Crystal; Case; Functional; Shortest N(adsorbate)-Zr(surface) bond length [Å]; Maximum adsorption-induced C–N bond length change [Å]
HNMe2 adsorbed on hydroxylated monoclinic ZrO2(001), with 7.5 bridging OH per nm²; coverage 0.93 per nm², intact; r2SCAN+rVV10; 2.50; 0.022